{"formula": "Sr3CaIr2Au2In8", "sg": "Cm", "xc": "r²SCAN", "mean distance from Sr to its 13 nearest neighbours [Å]": 3.463, "mean distance from Ca to its 13 nearest neighbours [Å]": 3.402}